First-principles data

[HSE06 ΔSCF] SiO₂/4H-SiC stack with (0001) and (000-1) interfaces (model 2), C atom (bonded to 1 C at 1.69 Å and 4 Si at 1.78 to 1.88 Å; 1.7 Å from the defect's centre; 1.7 Å into the 4H-SiC from the interface at the Si face (0001) of 4H-SiC) at a C dangling bond (backed by three Si, a C adatom over a second-layer C) (charge +1; at the interface at the Si face (0001) of 4H-SiC) in a stack (remark: atoms' shifts narrowly missed their lab check; one small model of the interface): C 1s core-level shift relative to the same atom in the defect-free structure = 2.20 eV